Computed values

| Formula | Space group | Theory | Remark | Result |
|---|---|---|---|---|
| CaMg₂Pd₂Sn₂ | R-3m | DFT (r2SCAN) | - | Im ε_inter at ħω = 0.5 eV 79; Im ε_inter at ħω = 0.75 eV 46; Im ε_inter at ħω = 1 eV 28; Im ε_inter at ħω = 1.25 eV 16; Im ε_inter at ħω = 1.5 eV 9.2; Im ε_inter at ħω = 2 eV 4.8 |
| V4GaC2As | P-6m2 | DFT (r2SCAN) | - | ⟨ε2^inter⟩ (800–2500 nm) 39 |
| Mn₂Pt₉Al | P4/mmm | DFT (r2SCAN) | - | magnetic moment on the manganese atom 4.06 μB |
| YTaSi | I4/mmm | DFT (r2SCAN) | - | shortest Ta–Si bond length 2.74 Å; shortest Y–Si bond length 2.95 Å |
| ZrNiIn | P-62m | DFT (r2SCAN) | metallic, and in good metals electrons carry most of the heat | B/G ratio 1.93; longitudinal elastic wave velocity (vl) 5.27 km s⁻¹; shear wave velocity 2.92 km s⁻¹; vm 3.25 km s⁻¹; θD 371 K; minimal lattice thermal conductivity (k_min) 0.91 W/m·K |
| NbPdAl₂ | P4/mmm | DFT (r2SCAN) | - | Im ε_inter at ħω = 3 eV 15; Im ε_inter at ħω = 5 eV 6.7 |
| Ti₄Ru₇Sb₆ | Im-3m | hybrid DFT (HSE06) | - | computed Eg 0.00 eV |
| Au₆Sn₂Bi | C2/c | DFT (r2SCAN) | - | Bi 6s PDOS per atom integrated over occupied states 1.9; band center ε_6s − EF of occupied Bi states -10.98 eV; Bi 6p PDOS per atom integrated over occupied states 3.1; band center ε_6p − EF of occupied Bi states -3.40 eV |
| Ag3Mg2SnS6 | C2/m | DFT (r2SCAN) | - | band center ε_3p − EF of occupied S states -2.69 eV |
| CaY₂Se₄ | Imma | r2SCAN+rVV10 | - | electron effective mass mn* (density of states) 0.54 m0; CB effective density of states at 300 K 1e+19 cm^-3; energy separation between the two lowest conduction bands 0.09 eV; hole effective mass mh* 0.96 m0; mdh* 1.1 m0; Nv at 300 K 3e+19 cm^-3 |
| Sr₈AuBi₅ | I-4 | r2SCAN+rVV10 | - | shortest Sr–Bi bond length 3.33 Å; shortest Sr–Au bond length 3.38 Å |
| UC₁₀O₂N₂H₁₀Cl₄ | P-1 | r2SCAN + spin-orbit coupling | - | spin-splitting energy ΔE (VB) 0.00 meV; spin-splitting coefficient αVB 0.00 eV Å; spin-orbit-induced spin splitting in the conduction band 0.00 meV; linear spin-splitting coefficient of the conduction band 0.00 eV Å |